{"compound": "MoTe₂F", "space_group": "R3̄m, #166", "method": "PBEsol", "ΔEf [eV/atom]": -0.43}